DFT results

We ran r2SCAN+U on the (010) Ni₂SiO₄ surface [Pnma, no. 62] (outermost layer a half layer of Ni, subsurface O) and found that its moment within spheres of topmost atoms (Ni) is 1.58 μB.
We ran r2SCAN on the (100) FeCo₂B surface [Pnma, no. 62] (outermost layer Fe, subsurface B) and found that its moment within spheres of topmost atoms (Fe) is 3.04 μB and its moment within spheres of topmost atoms (Co) is 1.82 μB.
When the (221) Fe₅Ni₃ surface [Cmmm, no. 65] (outermost layer FeNi, subsurface Fe₃Ni) is calculated with r2SCAN, the moment within spheres of topmost atoms (Ni) is 0.87 μB and the moment within spheres of topmost atoms (Fe) is 3.10 μB.
We ran r2SCAN on the (110) GdAl₂ surface [Fd3̄m, no. 227] (outermost layer a half layer of Al, subsurface GdAl) and found that its moment within spheres of topmost atoms (Gd) is 7.37 μB.
When the (100) UCr₅P₃ surface [P2₁/m, no. 11] (outermost layer Cr, subsurface P and Cr) is calculated with r2SCAN, the moment within spheres of topmost atoms (Cr) is 3.63 μB and the moment within spheres of topmost atoms (U) is 2.30 μB.
We ran r2SCAN on the (110) Cr₃GaN surface [P4̄m2, no. 115] (outermost layer a half layer of Cr, subsurface CrGaN) and found that its moment within spheres of topmost atoms (Cr) is 2.82 μB.
We ran r2SCAN on the (101) GdVO₄ surface [I4₁/amd, no. 141] (outermost layer Gd, subsurface 2 O) and found that its moment within spheres of topmost atoms (Gd) is 6.82 μB.
We ran r2SCAN on the (20-1) surface of Y2Co [C2/m] (ending in Y over Y and Co) and found that its moment within spheres of topmost atoms (Co) is 1.28 μB.
When the (112) NiSO₄ surface [Cmcm, no. 63] (outermost layer O, subsurface O) is calculated with r2SCAN+U, the moment within spheres of topmost atoms (Ni) is 1.69 μB.
When the (101̄2) TiTe surface [P6₃/mmc, no. 194] (outermost layer Te, subsurface 2 Ti) is calculated with r2SCAN, the moment within spheres of topmost atoms (Ti) is 1.27 μB.
We ran r2SCAN on the (100) surface of Co3C [Pnma] (ending in Co over C) and found that its moment within spheres of topmost atoms (Co) is 1.71 μB.
When the (010) BaPr₂NiO₅ surface [Immm, no. 71] (outermost layer 2 O, subsurface BaPr₂NiO) is calculated with r2SCAN+U (remark: 4f moments left out), the moment within spheres of topmost atoms (Ni) is 1.57 μB.
When the (10-10) surface of NiCoAsO6 [P-31c] (ending in AsO2 (out of CoAsO4) over CoO2 (out of CoAsO4) and Ni2O4) is calculated with r2SCAN, the moment within spheres of topmost atoms (Co) is 0.38 μB and the moment within spheres of topmost atoms (Ni) is 1.69 μB.
When the (100) surface of Mn2GeO4 [Pnma] (ending in Mn over 2 O) is calculated with r2SCAN+U, the moment within spheres of topmost atoms (Mn) is 3.86 μB.
When the (110) surface of ZnGa2VO6 [C2/c] (ending in O over O and V) is calculated with r2SCAN+U, the moment within spheres of topmost atoms (V) is 0.75 μB.
When the (100) Rb₂CrF₅ surface [Pnma, no. 62] (outermost layer Rb (out of RbCr), subsurface 2 F, F, Cr (out of RbCr), Rb₂F₄ and RbCr) is calculated with r2SCAN+U, the moment within spheres of topmost atoms (Cr) is 2.34 μB.